WMoReO9 in P3m1 by DFT-PBEsol (remark: doubtful: it includes the strain energy of another functional's geometry) → alloy formation enthalpy from the P-3m1 parent compounds ReW2O9 and ReMo2O9 -0.464 meV atom⁻¹